Compound  Case  Theory  Remark  Result
near-interface oxygen vacancy in a-HfO2/a-InGa3Zn2O8  in the amorphous InGa3Zn2O8, 0.7 Å away from interface 2  r²SCAN  one site in one model; shallow levels aren't counted; a lower structure may be missing  equilibrium charge state over the entire bandgap of amorphous InGa3Zn2O8 2 e
Si(001)-(2×1):H surface, apart from the reacting sites  reaction SiH3Cl(g) → SiH3* + Cl* (dissociative adsorption; SiH3 goes to the Ge atom and Cl to the Si atom) at the two atoms of one dimer (bare Si and bare Ge), cell cross-section 2.36 nm² parallel to the surface  transition-state theory on ωB97M-V//r2SCAN+rVV10 with a CCSD(T) cluster correction  r2SCAN+rVV10 missed its lab check on barriers  log10 of the rate coefficient in s⁻¹ for crossing the barrier out of the adsorbed state at 800 °C 10.5; log10 of the rate coefficient in s⁻¹ for crossing the barrier out of the adsorbed state at 1000 °C 10.7
a-TiO2 (4.1 OH/nm²)  reaction Ru(tmm)(CO)3 → Ru(tmm)(CO)2* + CO (Ru(tmm)(CO)3 = tricarbonyl(trimethylenemethane)ruthenium) at a full inhibitor layer of ethanol (bound by EtOH + OH* → C2H5O* + H2O; 4.1 per nm²), less one molecule per cell,, cell footprint 1.46 nm²  rev-vdW-DF2//r2SCAN+rVV10  not checked against measurements; an unconfirmed saddle; one patch of a glass that a learned potential made  ETS − E(separated reactants) 1.22 eV; reaction barrier from the adsorbed state 1.75 eV; inhibitor-induced shift in transition-state energy (inhibited minus uninhibited surface, each at its best site) 0.17 eV
amorphous In-Ga oxide (In:Ga = 1:1)  O atom (bonded to 1 In and 2 Ga; 2.55 Å from the defect) at interstitial H (charge -1; as H on metal; nearest metals In at 1.9 Å, In at 2.0 Å, Ga at 2.6 Å, In at 2.9 Å and Ga at 3.4 Å)  HSE06 on r2SCAN geometries  such values missed their lab check; a learned potential made the glass; usually not the lowest form at this charge; includes a lasting rearrangement of the glass  oxygen-17 quadrupolar coupling C_Q 5.80 MHz
aqueous oxidation of the Si-Si bond of SiH2-SiH2 in the ring SiH2(SiH2)3 (a cluster model of amorphous silicon) by peracetic acid  3 additional explicit water molecules, 1 M etchant, stepwise oxidation  ωB97M-V/C-PCM//B3LYP-D4  this method missed its lab check  effective activation Gibbs energy at 25 °C (maximum rise above the lowest preceding minimum, reactants included) 105.1 kJ mol⁻¹; log10 k (Eyring, per bond, k in s⁻¹, 25 °C, 1 M etchant) -5.6
hydroxylated wurtzite ZnO(0001), with 5.6 bridging OH per nm²  surface Zn atom (bonded to 3 O, and to O of the adsorbate; 1.3 Å below the adsorbate-free surface's top heavy atom) beside intact adsorbed EtOH, coverage 0.92 per nm²  HSE06 ΔSCF on r2SCAN+rVV10 geometries  the slab has an unscreened polarization field; the slab's own field lowers the top's lines by roughly 0.2 eV against the substrate's; its calibration, in a metal, may not carry over; at best metastable, as a reacted form is lower; a bond of the surface opens  Zn 2p3/2 binding energy (referenced to the vacuum level of the adsorbate-free surface, calibrated to one measured line) 1024.58 eV
a shorted capacitor of polar (Pca21) Hf0.5Zr0.5O2 (001) between Mo(110) electrodes  8 cation planes thick, ordered alloy, bcc Mo strained to fit the film, abrupt single-domain model, polarization counted from cubic fluorite, with 1 O removed for each outermost cation at its top interface, polarized away from the top interface  TASK on r2SCAN+rVV10 geometries  not checked against measurements  Φn(top interface) − Φn(stoichiometric top interface) -0.28 eV
single gas-phase pair of neutral Na and Ar atoms  lowest state found, referenced to the free atoms  scalar-relativistic MP2  not checked against measurements  pair potential V(r) at r = 1.5 Å 10.33 eV; pair potential V(r) at r = 1.6 Å 7.059 eV; pair potential V(r) at r = 1.8 Å 3.290 eV; pair potential V(r) at r = 2 Å 1.567 eV; pair potential V(r) at r = 2.2 Å 0.788 eV; pair potential V(r) at r = 2.4 Å 0.431 eV